According to r²SCAN, Co₄FeTiSi₂ (R3̄m) has an atomic volume of 11 Å^3/atom. At the r²SCAN level, Pt₄NdK₄ (I4/m) shows an atomic volume of 34 Å^3/atom. According to r²SCAN, CoK₂I₄ (P2₁/m) has an atomic volume of 42 Å^3/atom. At the GGA-PBE level, TiOF₂ (P3₁21) shows an atomic volume of 14 Å^3/atom.